Q: What does a fit to the RPA's screening (on r²SCAN's bands) give for orthorhombic InAlSiSe$_4$ in I222?
A: The reciprocal screening length is 1.13 Å⁻¹.

Q: What does a fit to the RPA's screening (on r²SCAN's bands) give for rock-salt ZnS?
A: The reciprocal screening length is 1.36 Å⁻¹.

Task: estimate the a fit to the RPA's screening (on r²SCAN's bands) result for orthorhombic Tl$_2$BeCl$_4$ in Pnma.
Answer: reciprocal screening length 1.22 Å⁻¹

Q: What does a fit to the RPA's screening (on r²SCAN's bands) give for cubic ordered LiBr$_{0.25}$Cl$_{0.75}$ in P$\bar{4}$3m?
A: The reciprocal screening length is 1.22 Å⁻¹.

Q: What does a fit to the RPA's screening (on r²SCAN's bands) give for orthorhombic ZnBe$_2$S$_3$ in Imm2?
A: The reciprocal screening length is 1.32 Å⁻¹.

Q: What does a fit to the RPA's screening (on r²SCAN's bands) give for Na3CH2Cl3 in Cmme?
A: The reciprocal screening length is 1.26 Å⁻¹.

Task: estimate the a fit to the RPA's screening (on r²SCAN's bands) result for PbFCl-type BiOBr.
Answer: reciprocal screening length 1.27 Å⁻¹

Q: What does a fit to the RPA's screening (on r²SCAN's bands) give for tetragonal Ca$_4$CdO$_5$ in I4/m?
A: The reciprocal screening length is 1.44 Å⁻¹.

Q: What does a fit to the RPA's screening (on r²SCAN's bands) give for CsTlF2 in P21/m?
A: The reciprocal screening length is 1.25 Å⁻¹.